First-principles data

HSE06 (relaxed in HSE06) predicts that N on O's site in amorphous In-Ga-Zn oxide (In:Ga:Zn = 3:1:2) (mean over sites, Fermi level at the conduction band minimum, against ½N2 and ½O2) (remark: a learned potential made the glass; not checked against measurements, and a related check on crystals missed) has an E<sub>f</sub> (q = +1) of 5.22 eV, an E<sub>f</sub> (q = 0) of 4.69 eV and an E<sub>f</sub> (q = -1) of 4.06 eV.